compound  space group  system  method  remark  result
Cu2O(100) with 5.6 bridging OH per nm² (a model of copper's native oxide)  -  reaction OH* + BuSH → SBu* + H2O (BuSH = butanethiol), 1.43 nm² cell  rev-vdW-DF2//r²SCAN+rVV10  not checked against measurements  energy of the separated products relative to the separated reactants -1.16 eV
the gas-phase dissociation SiH(OMe)3 → Si(OMe)3 + H  -  -  CCSD(T)//ωB97X-D3(BJ)  not checked against measurements  BDE(0 K) 4.15 eV
the reaction Al(CH3CH(CH2)CH3)2(Me-amd)* → Al(CH3CH(CH2)CH3)(Me-amd)* + CH3CH(CH2)CH3* on Al/Co-terminated CoAl(110)  -  Me-amd: N,N'-dimethylacetamidinate  optB88-vdW//rev-vdW-DF2  the same calculation in rev-vdW-DF2 missed its lab check; the program warned about an electronic state; the saddle has no imaginary mode on a rigid slab  activation energy from the adsorbed reactant 0.51 eV
low-cristobalite SiO2(101) carrying 4.9 NH2 per 100 Å²  -  reaction N-H* + SiH3(NiPr2) → N-SiH3* + HNiPr2 (first ligand exchange), periodic cell with a 1.63 nm² cross section  r²SCAN+rVV10  the surface is metastable, as it has a lower form  ZPE(TS) − ZPE(adsorbed reactants) -0.07 eV; ZPE correction to the TS energy (relative to separated reactants) -0.07 eV; zero-point vibrational energy (ZPVE) correction to the adsorption energy prior to reaction 0.01 eV; zero-point energy correction to the reaction energy (separated reactants to separated products) 0.03 eV
gaseous butanal  -  C atom (bonded to 2 H and 2 C; C-C 1.52 Å), isolated molecule  HSE06 ΔSCF on r²SCAN+rVV10 geometries  -  E_B(C 1s) (E_vac = 0, calibrated to one experimental line) 290.89 eV; C 1s core-level shift with respect to C bound to 4 H atoms in gaseous CH4 0.05 eV
scission of a free B2H6 molecule yielding two separate BH3 fragments  -  -  ωB97M-V//ωB97X-D3(BJ)  not checked against measurements  BDE(0 K) 1.62 eV
the gas-phase ion-pair formation e⁻ + TeO2(OH) → TeO2⁺ + OH⁻ + e⁻  -  -  CCSD(T)//ωB97X-D3(BJ)  not checked against measurements; spin-contaminated  reaction threshold energy from thermochemistry at 0 K 10.54 eV
TaHCl4* + H* → TaCl4* + H2* on Al-terminated Al3Ta(110)  -  -  harmonic transition-state theory on RPBE//rev-vdW-DF2  a lower minimum lies just before the saddle  base-10 logarithm of the per-site forward rate constant in s⁻¹ at 200 °C and unit coverages 3.1; base-10 logarithm of the per-site forward rate constant in s⁻¹ at 300 °C and unit coverages 5.0; base-10 logarithm of the per-site forward rate constant in s⁻¹ at 400 °C and unit coverages 6.3
the aqueous reaction SiF3(OSi(OSiH3)3) + H3PO4 → SiF3(OP(O)(OH)2) + Si(OH)(OSiH3)3  -  undissociated molecules at 1 mol/L in pure water, no explicit solvent  LC-ωPBE-D3(BJ)/SMD//B3LYP-D4  checked against only a few measurements  Δ_rG(25 °C) 21.7 kJ mol⁻¹
Ir(211) with adsorbed CCHCHCHCC  -  -  RPBE//rev-vdW-DF2  the same calculation in rev-vdW-DF2 missed its lab check  E_f (vs. CH4(g), H2(g)) 7.91 eV
ZnMe2 adsorbed on fluorinated bixbyite In2O3(111), with 10.1 F per nm²  -  molecularly adsorbed at 0.56 per nm²  r²SCAN+rVV10  the gap nearly closes, so it's sensitive to the cell and method; one of several forms of this termination; at best metastable, as a reacted form is lower in r2SCAN+rVV10  shortest bond length between an Zn atom of the adsorbate and an F atom of the surface 1.91 angstrom; largest-magnitude change in Zn-C bond length on adsorption (signed) 0.192 angstrom; largest-magnitude change in C-H bond length on adsorption (signed) -0.010 angstrom
gas-phase reaction W(NH2)6 → W(NH2)5 + NH2  -  -  a collision-limit estimate on ωB97M(2)//PBE0-D3(BJ)  not checked against measurements  maximum possible log10 k∞ at 200 °C, k∞ in s⁻¹ -4.9; maximum possible log10 k∞ at 300 °C, k∞ in s⁻¹ -0.5; maximum possible log10 k∞ at 400 °C, k∞ in s⁻¹ 2.6
Si(100)-(2×1), with one H on each dimer atom  -  reaction Si-H* + HfCl4 → Si-Cl* + HfHCl3, 1.18 nm² cell  optB88-vdW//r²SCAN+rVV10  not checked against measurements  E(adsorbed products) − E(separated reactants) 0.40 eV; energy of the separated products relative to the separated reactants 1.10 eV; by-product desorption energy 0.70 eV
amorphous-phase Nb2O5  -  reaction Nb-O + H2O → Nb-OH + H-O of one molecule with one Nb-O bond, single typical site: bond length 2 Å, Nb under attack with 6 O neighbors, departing O with 2 Nb neighbors and a bond angle of 163°  PBE0-D3(BJ) on r²SCAN+rVV10 geometries  not checked against measurements; a learned potential made the glass; other bonds change too; the search is unsure in glasses with a metal  reactant complex energy with respect to the isolated molecule and the empty glass -0.67 eV
InGaZnO4 with an amorphous structure  -  Zn atom (bonded to 4 O; to 5 O without the defect; 2.50 Å from the defect) at an O vacancy holding one H (charge -1; as H on metal; the missing O was bonded to 2 In, 1 Ga and 1 Zn; nearest metals In at 1.6 Å, In at 2.0 Å, Zn at 2.2 Å, Ga at 3.3 Å and Ga at 3.4 Å)  HSE06 on r²SCAN geometries  such values missed their lab check; a learned potential made the glass; metals trap two of the electrons, and in HSE06 such forms are almost never as stable as charge +1  C_Q(⁶⁷Zn) 36.1 MHz
the gas-phase dissociative ionization e⁻ + ZnEtI → ZnEt⁺ + I + 2 e⁻  -  -  PBE0-D3(BJ)//ωB97X-D3(BJ)  not checked against measurements  reaction threshold energy from thermochemistry at 0 K 10.40 eV
the gas-phase dissociative ionization e⁻ + GeMe2I → GeMeI + CH3⁺ + 2 e⁻  -  -  r²SCAN-D4//ωB97X-D3(BJ)  not checked against measurements  reaction threshold energy from thermochemistry at 0 K 11.88 eV
β-Si3N4(0001) with 6.0 NH2 and 6.0 NH per nm²  -  F atom (bonded to C; 1.7 Å above the adsorbate-free surface's top heavy atom; one of 3 alike) of intact adsorbed hexafluoroacetylacetone (enol), coverage 0.67 per nm²  r²SCAN ΔSCF on r²SCAN+rVV10 geometries  not checked against measurements; at best metastable, as a reacted form is lower  F 1s core-electron binding energy (CEBE) shift referenced to an isolated Hhfac molecule (F attached to C, 1.34 Å from the adjacent heavy atom) -2.72 eV; initial-state part of the F 1s shift (relative to F bonded to C in gaseous Hhfac, 1.34 Å from its heavy neighbour) -1.58 eV; final-state (screening) part of the F 1s shift (relative to F bonded to C in gaseous Hhfac, 1.34 Å from its heavy neighbour) -1.14 eV
SrTiO3  Pm-3m  cubic perovskite structure, in tension along [100], other stresses relaxed  DFT (r2SCAN)  in r2SCAN the structure is unstable, or nearly so, even before it's strained  length of the most stretched Ti–O bond at 27.5% tensile strain 2.490 angstrom; length of the most stretched Ti–O bond at 30% tensile strain 2.539 angstrom
S_Rh in the outermost atomic layer of Rh(110)  -  -  RPBE on rescaled rev-vdW-DF2 geometries  the same calculation in rev-vdW-DF2 missed its lab check on pure metals  reaction energy for substituting S for Rh, consuming H2S(g) and releasing H2(g) and Rh(s) -1.02 eV; solute segregation energy (zero at the corresponding site 5.2 Å deep, negative where this site is more stable) -2.35 eV
gas-phase reaction CoCp(CO)2 + Si(OH)(NH2)3 → Co(OSi(NH2)3)(CO)2 + CpH  -  second reactant: a molecular model of a silanol on nitride; surface modeled: silicon nitride  transition-state theory with Eckart tunneling on r²SCAN-D4//ωB97X-D3(BJ)  not checked against measurements; another of the model's groups binds in the highest saddle, which may lie too low; needs a change of spin, so may be far slower  decadic logarithm of the infinite-pressure rate coefficient in cm³ s⁻¹ molecule⁻¹ for the triplet route at 100 °C -30.0; decadic logarithm of the infinite-pressure rate coefficient in cm³ s⁻¹ molecule⁻¹ for the triplet route at 200 °C -26.9; decadic logarithm of the infinite-pressure rate coefficient in cm³ s⁻¹ molecule⁻¹ for the triplet route at 300 °C -24.8; decadic logarithm of the infinite-pressure rate coefficient in cm³ s⁻¹ molecule⁻¹ for the triplet route at 400 °C -23.3
hydroxylated MgO(111), with 13.1 bridging OH per nm²  -  gain peak (mostly the umbrella of CH3 bonded to Si) in the infrared difference spectrum (after less before, reacting groups only, field normal to the surface, 20 cm-1 line width) of the step O-H* + SiMe3(NMe2) → O-SiMe3* + HNMe2, lateral cell size 0.9 nm²  r²SCAN+rVV10  such values missed their lab check in r2SCAN+rVV10; the product may have lower forms  harmonic frequency 1260 cm-1
the aqueous oxidation of the Ge-Si bond of GeH3-SiH3 (a cluster model of SiGe) by peracetic acid  -  3 further explicit waters, etchant at 1 mol/L, one-step oxidation  LC-ωPBE-D3(BJ)/SMD//B3LYP-D4  this method missed its lab check; ωB97M-V's barriers for Ge and SiGe are far above those from measured etch rates  effective activation Gibbs energy at 25 °C (maximum rise above the lowest preceding minimum, reactants included) 131.8 kJ mol⁻¹; log10 of the Eyring rate constant per bond (s⁻¹) at 25 °C and 1 M etchant -10.3
gas-phase dissociative electron attachment e⁻ + InMe2(CF3) → InMe2⁻ + CF3  -  -  PBE0-D3(BJ)//ωB97X-D3(BJ)  not checked against measurements  reaction threshold energy from thermochemistry at 0 K 1.47 eV
gas-phase dissociation InMeF(dmp)⁻ (rearranged) → InF(dmp)⁻ + CH3  -  dmp: 3-dimethylaminopropyl  ωB97M-V//ωB97X-D3(BJ)  not checked against measurements; the ion is at best metastable; a dipole-bound anion wouldn't show in this basis  fragmentation energy at 0 K 1.19 eV
gas-phase dissociation GaH(NMe3) → Ga(NMe3) + H  -  -  PBE0-D3(BJ)//ωB97X-D3(BJ)  not checked against measurements  BDE(0 K) 2.75 eV
V_O with added Cl near the a-HfO2/a-InGaZn4O7 interface  -  in the amorphous HfO2, 0.2 Å away from interface 1  DFT (r2SCAN)  one site in one model; the defect moves or rebonds away from this site; a lower structure may be missing; not checked against measurements  reaction energy of passivation with Cl2 as the atomic reservoir, E_F at midgap of amorphous InGaZn4O7 (negative if exothermic) 0.59 eV; ΔE of the reaction defect + HCl → passivated defect + 1/2 H2 at E_F = midgap of amorphous InGaZn4O7 (ΔE < 0 exothermic) 1.56 eV
amorphous mixed oxide of indium, gallium and zinc in the atomic proportions 3:1:1  -  O atom (bonded to 1 In and 2 Ga; 3.77 Å from the defect) at interstitial H (charge +1; as a hydroxyl; nearest metals In at 2.6 Å, In at 2.7 Å, In at 2.8 Å, Ga at 2.8 Å and In at 3.0 Å)  LAK on r²SCAN geometries  such values missed their lab check; a learned potential made the glass  ¹⁷O quadrupole coupling C_Q (eQV_zz/h) 4.35 MHz
phenol adsorbed on bare α-Al2O3(0001)  -  coverage 0.73 per nm², intact  r²SCAN+rVV10  -  ΔE_ads (negative means binding) -1.79 eV
polar orthorhombic (Pca21) Hf0.5Zr0.5O2 with Ta on 6.25% of the cation sites and N on 3.12% of the anion sites  -  stress-free, one quasi-random Hf15Zr15Ta2O62N2 cell, single domain, axis 1 the long one and 3 along the polarization as counted from fluorite  DFT (r2SCAN)  not checked against measurements  stiffness coefficient C11 365 GPa; stiffness coefficient C22 407 GPa; stiffness coefficient C33 403 GPa; stiffness coefficient C23 133 GPa; stiffness coefficient C13 105 GPa; stiffness coefficient C12 138 GPa
bare AlN(10-10) surface  -  C atom (bonded to 2 H and C, and to Al of the surface) of intact adsorbed C2H4, adsorption density 1.08 nm⁻²  r²SCAN ΔSCF on r²SCAN+rVV10 geometries  not checked against measurements  ΔE_B(C 1s) relative to C coordinated by 2 H and one C in C2H4 gas -2.95 eV; C 1s chemical shift in the initial-state approximation, referenced to carbon bonded to 2 H and one C in the free C2H4 molecule -1.11 eV; final-state contribution to the C 1s core-level shift relative to C bonded to 2 H and C in gas-phase C2H4 -1.84 eV
HI on Al/Sc-terminated Al3Sc(111)  -  -  rev-vdW-DF2  -  ΔZPE_ads 0.02 eV; net adsorbate charge (Bader partitioning of the electron density) -0.10 e; work function change upon adsorption at one adsorbate per 1.16 nm² -0.27 eV; highest harmonic vibrational frequency of the adsorbate 1930 cm-1